Q: What does r²SCAN-L give for a carbon dopant on a nitrogen site (site 2 of 3) in Nb4VN5 [P-6m2, no. 187] (1 out of 20)?
A: The density of electronic states g(E) within roughly 0.4 eV on either side of the Fermi level is 0.236 states/eV per atom.

Q: What does DFT (r2SCAN) give for Hf4ZnGeC2 [P-6m2]?
A: The density of electronic states g(E) within roughly 0.4 eV on either side of the Fermi level is 0.374 states/eV per atom.

Task: estimate the HISS+SOC result for Co2NbGe2 [I4/mmm].
Answer: density of electronic states g(E) within roughly 0.4 eV on either side of the Fermi level 0.335 states/eV per atom

Task: estimate the HISS result for MgSc3Ni2 [P4/mmm, no. 123].
Answer: density of electronic states g(E) within roughly 0.4 eV on either side of the Fermi level 0.502 states/eV per atom

Task: estimate the DFT (r2SCAN) result for neutral nitrogen on the gallium site (4-fold site) in Ba6Ga5N [R-3c, no. 167] (24-atom supercell).
Answer: density of electronic states g(E) within roughly 0.4 eV on either side of the Fermi level 0.531 states/eV per atom

Task: estimate the HISS result for PdCuSn4 [Fmmm, no. 69].
Answer: density of electronic states g(E) within roughly 0.4 eV on either side of the Fermi level 0.330 states/eV per atom

Task: estimate the vdW-DF3-opt1 result for Mg3Au2Zn4 [C2/m, no. 12].
Answer: density of electronic states g(E) within roughly 0.4 eV on either side of the Fermi level 0.317 states/eV per atom

Q: What does hybrid DFT (HSE06) give for an indium dopant on a titanium site (6-fold site) in titanium monoxide [P-62m, no. 189] (1 out of 18)?
A: The density of electronic states g(E) within roughly 0.4 eV on either side of the Fermi level is 0.105 states/eV per atom.

Task: estimate the r²SCAN+D3(BJ) result for a gallium dopant on a zirconium site in 1T-zirconium ditelluride (11.1% Ga doping).
Answer: density of electronic states g(E) within roughly 0.4 eV on either side of the Fermi level 0.281 states/eV per atom

Task: estimate the r²SCAN+SOC result for a neutral hydrogen interstitial in Rb3As2 [C2/c, no. 15] (30-atom supercell).
Answer: density of electronic states g(E) within roughly 0.4 eV on either side of the Fermi level 0.731 states/eV per atom

Task: estimate the TM result for a germanium dopant on a silicon site (4-fold site) in La2Pt4InSi3 [C222, no. 21] (1 out of 9).
Answer: density of electronic states g(E) within roughly 0.4 eV on either side of the Fermi level 0.513 states/eV per atom

Q: What does HSEsol give for Cu13Zn3 [P-6m2, no. 187]?
A: The density of electronic states g(E) within roughly 0.4 eV on either side of the Fermi level is 0.213 states/eV per atom.

Q: What does DFT-PBEsol give for Zn substituting for Ag (site 1 of 2) in MnAu12Ag3 [P4/mmm] (1 in 6)?
A: The density of electronic states g(E) within roughly 0.4 eV on either side of the Fermi level is 0.331 states/eV per atom, the spin polarisation of the electronic states near the Fermi level is -11.71 %, the net magnetic moment of the simulation cell (spin only) is 8.926 Bohr magnetons and the maximum local spin moment is 4.170 Bohr magnetons.

Task: estimate the DFT (r2SCAN) result for Ru5Rh2Al7 [P2/m, no. 10].
Answer: density of electronic states g(E) within roughly 0.4 eV on either side of the Fermi level 0.565 states/eV per atom

Q: What does DFT (LDA) give for an aluminum dopant on a silicon site (5-fold site) in Mg5Si3 [Fmmm, no. 69] (1 out of 12)?
A: The density of electronic states g(E) within roughly 0.4 eV on either side of the Fermi level is 0.364 states/eV per atom.

Task: estimate the HSE12s result for a neutral germanium vacancy defect in Sr3PtGa3Ge2 [P31m, no. 157] (27-atom supercell).
Answer: density of electronic states g(E) within roughly 0.4 eV on either side of the Fermi level 0.312 states/eV per atom